Simulation summary

Task: estimate the r2SCAN+rVV10 with HSE06 band edges result for Pnma Ca2Si(001) on Pbcm TlF(100).
Answer: valence-band edge of Ca2Si above that of TlF 2.99 eV and conduction-band edge of Ca2Si above that of TlF 0.173 eV

Q: What does r2SCAN+rVV10 with HSE06 band edges give for CoAl2O4(110) (Fd-3m) deposited on MgAl2O4(110) (Fd-3m)?
A: The valence-band edge of CoAl2O4 above that of MgAl2O4 is 1.81 eV and the conduction-band edge of CoAl2O4 above that of MgAl2O4 is -0.372 eV.